1. bare Mo(110) versus amorphous Si3N4 with 4.3 NH2 and 4.3 NH per nm², initial uptake of MoCl5 after the inhibitor butanal (100 Pa; a full layer wherever it stays), precursor at 10 Pa: transition-state theory on optB88-vdW//r2SCAN+rVV10 (no better than guessing on published processes) (remark: r2SCAN+rVV10 missed its lab check on sticking probabilities; first steps on ideal surfaces, not a film's selectivity; one patch of a glass that a learned potential made; the limits are for a further step that takes 1 s or no time; the slab has a lower form; this approach missed its lab check on selectivity; uptake on Mo(110) is rough; uptake on Si3N4 may be too high) lower limit of log10 r_uptake(Mo(110)) − log10 r_uptake(Si3N4) at 250 °C -3.0, lower limit of log10 r_uptake(Mo(110)) − log10 r_uptake(Si3N4) at 400 °C -6.4, lower limit of log10 r_uptake(Mo(110)) − log10 r_uptake(Si3N4) at 550 °C -8.1, upper limit of log10(R_Mo(110)/R_Si3N4) for uptake at 250 °C 0.0, upper limit of log10(R_Mo(110)/R_Si3N4) for uptake at 400 °C -1.9, upper limit of log10(R_Mo(110)/R_Si3N4) for uptake at 550 °C -2.0